{"formula": "orthorhombic Ba7Y3S2", "sg": "No. 65", "xc": "r2SCAN", "density of states N(E) averaged over approximately E_F ± 0.4 eV [states/eV per atom]": 1.544}
{"formula": "trigonal Cr4Ge2CN", "sg": "No. 164", "case": "spins alternating (11-20) planes", "xc": "r2SCAN", "density of states N(E) averaged over approximately E_F ± 0.4 eV [states/eV per atom]": 0.578, "largest on-site spin moment [μ_B]": 2.702, "energy relative to the FM-initialized state [meV per Cr atom]": -66.30}
{"formula": "orthorhombic TaCo6Ti5", "sg": "No. 65", "xc": "PBEsol", "density of states N(E) averaged over approximately E_F ± 0.4 eV [states/eV per atom]": 1.182, "spin polarization ratio near the Fermi energy [%]": 9.98, "largest on-site spin moment [μ_B]": 0.837}
{"formula": "rhombohedral ordered Hf0.75Ti0.25Fe2", "sg": "No. 160", "case": "-1.5% biaxial strain in the (10-10) plane", "xc": "PBEsol", "remark": "doubtful", "density of states N(E) averaged over approximately E_F ± 0.4 eV [states/eV per atom]": 0.991, "spin polarization ratio near the Fermi energy [%]": -11.73, "largest on-site spin moment [μ_B]": 1.708, "strain energy [meV per atom]": 6.452, "average in-plane normal stress (+ tensile, − compressive) [GPa]": -5.150}
{"formula": "monoclinic CrTa4VB6", "sg": "No. 10", "xc": "optB88-vdW", "density of states N(E) averaged over approximately E_F ± 0.4 eV [states/eV per atom]": 0.312}
{"formula": "PdRh3Ni4As2P2", "sg": "Fmm2", "xc": "PBEsol", "density of states N(E) averaged over approximately E_F ± 0.4 eV [states/eV per atom]": 0.357}
{"formula": "trigonal Nb2SSeTe2", "sg": "No. 156", "case": "+1% biaxial strain in the (0001) plane, other dimensions held", "xc": "r2SCAN", "density of states N(E) averaged over approximately E_F ± 0.4 eV [states/eV per atom]": 0.728}
{"formula": "rhombohedral CSi7", "sg": "No. 166", "xc": "PBEsol", "density of states N(E) averaged over approximately E_F ± 0.4 eV [states/eV per atom]": 0.114}
{"formula": "YCoNi3Sn6", "sg": "Cm", "case": "-1% biaxial strain in the (001) plane", "xc": "BLYP", "density of states N(E) averaged over approximately E_F ± 0.4 eV [states/eV per atom]": 0.596}
{"formula": "trigonal SnPt4S3Se7", "sg": "No. 156", "case": "-0.75% biaxial strain in the (0001) plane", "xc": "rev-vdW-DF2", "density of states N(E) averaged over approximately E_F ± 0.4 eV [states/eV per atom]": 0.233, "strain energy [meV per atom]": 1.177, "average in-plane normal stress (+ tensile, − compressive) [GPa]": -1.248}
{"formula": "orthorhombic Zr4In2AlGa", "sg": "No. 65", "case": "-2% biaxial strain in the (001) plane", "xc": "r2SCAN", "remark": "doubtful: the average over energy may be far from the value at the Fermi level itself, and can even change the other way", "density of states N(E) averaged over approximately E_F ± 0.4 eV [states/eV per atom]": 0.609}
{"formula": "trigonal ZrTiVN3", "sg": "No. 164", "case": "P-3m1 order with 33% unlike pairs", "xc": "r2SCAN", "density of states N(E) averaged over approximately E_F ± 0.4 eV [states/eV per atom]": 0.534, "E − E(P3m1 ordering) [meV per atom]": -3.047}
{"formula": "trigonal Hf4SnSe6Te4", "sg": "No. 156", "xc": "LDA", "density of states N(E) averaged over approximately E_F ± 0.4 eV [states/eV per atom]": 0.214}
{"formula": "tetragonal CoAuAgIn", "sg": "No. 119", "xc": "AM05", "density of states N(E) averaged over approximately E_F ± 0.4 eV [states/eV per atom]": 0.820, "largest on-site spin moment [μ_B]": 1.191}
{"formula": "orthorhombic WCrNi6", "sg": "No. 25", "xc": "HSE06", "density of states N(E) averaged over approximately E_F ± 0.4 eV [states/eV per atom]": 0.407, "largest on-site spin moment [μ_B]": 3.133}
{"formula": "orthorhombic Zr3Ni4Ge4", "sg": "No. 71", "xc": "AM05", "density of states N(E) averaged over approximately E_F ± 0.4 eV [states/eV per atom]": 0.445}